First-principles data

rhombohedral HgMgS4Zn2 (11-20) (R3m, No. 160) (3.9 Å thick) was studied in HSEsol, where its ionisation energy equals 6.87 eV.

Within DFT-r2SCAN, trigonal F6Li2Pb (11-20) (P-31m, No. 162) (7.6 Å thick) is found to have an ionisation energy of 8.16 eV.

Within LAK, trigonal FeH6MgRb2 (11-20) (P-3m1, No. 164) (9.0 Å thick) is found to have an ionisation energy of 2.79 eV.

Within DFT-HSE06, orthorhombic AlAs3In2 (110) (C222_1, No. 20) (5.6 Å thick) (remark: doubtful: the cells may differ in a second way, such as a distortion that only some of them made, so their differences needn't come from the stated change) is found to have an ionisation energy of 4.74 eV.

Within DFT-HSE06, tetragonal NiO4Ta (110) (I4_1md, No. 109) (9.3 Å thick) is found to have an ionisation energy of 8.82 eV.

Within DFT-PBEsol, cubic F6GeSr (001) (Fm-3m, No. 225) (12.6 Å thick) is found to have an ionisation energy of 8.80 eV.

trigonal CdSe3TeZn3 (11-20) (P3m1, No. 156) (4.1 Å thick) was studied in DFT-HSE06, where its ionisation energy equals 6.49 eV.

tetragonal ordered Cd0.5Hg0.5Te (110) (I-42d, No. 122) (11.5 Å thick) was studied in HISS, where its ionisation energy equals 5.73 eV.

A sheet of PtS2 (Pbca) (1 layer) was studied in TPSS, where its ionisation energy equals 5.67 eV.

A sheet of CaSn2S5 (Pmmn) (2 layers) was studied in optB88-vdW, where its ionisation energy equals 6.58 eV.

Within DFT-r2SCAN, the (100) surface of Zn5S4Te (I-4) (13.0 Å film) is found to have an ionisation energy of 5.89 eV.

Within DFT-r2SCAN, a (10-11) film of AlP3 (about 10 Å thick) is found to have an ionisation energy of 4.73 eV.

Within WC, monoclinic Ag2GeHgS3Te (010) (Cm, No. 8) (4.0 Å thick) is found to have an ionisation energy of 5.54 eV.

In the lab, SiO2 (amorphous) shows an ionisation energy of 9.4 eV. The (001) surface of alpha-cristobalite SiO2 (P41212) (10.6 Å film) was studied in DFT-r2SCAN, where its ionisation energy equals 8.37 eV.

Within DFT-HSE06, the (010) surface of Ba2CaAg2S4 (C2/m) (6.1 Å film) is found to have an ionisation energy of 3.55 eV.

Within DFT-PBEsol, tetragonal O4PtSn (110) (I4_1md, No. 109) (4.6 Å thick) is found to have an ionisation energy of 6.56 eV.

Within r2SCAN+D3(BJ), a sheet of SnSSe (C2/c) (3 layers) is found to have an ionisation energy of 6.58 eV.

The (100) surface of Rb2AgVSe4 (Fddd) (5.9 Å film) was studied in HISS, where its ionisation energy equals 4.33 eV.

vacancy-ordered double perovskite Cl6Cs2Te (111) (Fm-3m, No. 225) (12.0 Å thick) was studied in optB88-vdW, where its ionisation energy equals 6.29 eV.

tetragonal AlCu2InSe4 (100) (I-42m, No. 121) (8.5 Å thick) was studied in HSE12, where its ionisation energy equals 5.41 eV.

Within HSE12, monoclinic InSTe (010) (P2_1/c, No. 14) (10.4 Å thick) is found to have an ionisation energy of 5.97 eV.

Within DFT (LDA), orthorhombic ordered Hg0.2Zn0.8Te (100) (Imm2, No. 44) (8.7 Å thick) is found to have an ionisation energy of 5.29 eV.

Within DFT-r2SCAN, a (010) film of Al2Si2O7 (about 12 Å thick (on the ordered crystal's own axes), with Sc for the outermost Al) is found to have an ionisation energy of 5.77 eV.

stannite Cu2FeS4Sn (100) (13.5 Å thick) was studied in DFT-HSE06 (remark: not the ground state), where its ionisation energy equals 5.82 eV.